{"compound": "ordered Cd0.5Hg0.5S", "system": "(100) surface slab, ~10 Å thick ({110} of the parent cubic lattice), outermost S replaced by Te", "method": "HSE06", "calculated bandgap energy [eV]": 1.3}